{"compound": "thermal-mode ALD Mo on Mo(321) (precursor: MoF6, co-reactant: N2H4)", "system": "doses: 10 Pa for 2 s then 100 Pa for 10 s, with 5 s purges", "method": "a mean-field microkinetic model on optB88-vdW//rev-vdW-DF2 (worse than guessing on published processes)", "remark": "this model missed its lab check; every site acts as a step edge in the model; saturation is unsure, as dense layers rebuild the surface; no growth of Mo, with solid MoN favoured; that may be false, as this functional puts deposition too far uphill", "net per-cycle Mo growth at 100 °C [atoms/nm²]": 0.00}